First-principles data

We ran LDA on SnOS in P213 and found that its lowest Γ-point phonon frequency excluding acoustic modes (imaginary reported as negative) is 104.5 cm-1.

When CrFeO3 in R3c is calculated with rigid-ion Morse (force field), the lowest Γ-point phonon frequency excluding acoustic modes (imaginary reported as negative) is 223.5 cm-1.

When In3NAs2 in I-4m2 is calculated with PBE, the lowest Γ-point phonon frequency excluding acoustic modes (imaginary reported as negative) is 40.14 cm-1.

When NaICl2 in R-3m is calculated with PBEsol+D3(BJ), the lowest Γ-point phonon frequency excluding acoustic modes (imaginary reported as negative) is 27.86 cm-1.

We ran r2SCAN on Sc3AlN4 in P4/mmm and found that its lowest Γ-point phonon frequency excluding acoustic modes (imaginary reported as negative) is -89.32 cm-1.

We ran MACE-MPA-0 (machine-learned potential) on Hg2SeTe in P-4m2 (under uniaxial strain of -4.5% in the [001] direction, other dimensions fixed) and found that its lowest Γ-point phonon frequency excluding acoustic modes (imaginary reported as negative) is 16.86 cm-1.

When Hf2Ti2NbN5 in Imm2 is calculated with MACE-MPA-0 (machine-learned potential), the lowest Γ-point phonon frequency excluding acoustic modes (imaginary reported as negative) is 77.32 cm-1.

When TaVO5 in Pmn21 (+1.6% biaxial strain in the (010) plane) is calculated with PET-OMAD-S+D3(BJ) (machine-learned potential), the lowest Γ-point phonon frequency excluding acoustic modes (imaginary reported as negative) is 10.26 cm-1.

We ran MACE-MPA-0 (machine-learned potential) on Be3MnCoZn3 in P-4m2 and found that its lowest Γ-point phonon frequency excluding acoustic modes (imaginary reported as negative) is 119.1 cm-1.

We ran SevenNet-l3i5 (machine-learned potential) on PrFe2GaPb in I4mm (remark: not the ground state) and found that its lowest Γ-point phonon frequency excluding acoustic modes (imaginary reported as negative) is 18.66 cm-1.

When AgCuIn4 in I422 is calculated with MACE-MPA-0 (machine-learned potential), the lowest Γ-point phonon frequency excluding acoustic modes (imaginary reported as negative) is 50.49 cm-1.

We ran MACE-MPA-0 (machine-learned potential) on In3GaAl2Sb6 in P-4m2 and found that its lowest Γ-point phonon frequency excluding acoustic modes (imaginary reported as negative) is 34.54 cm-1.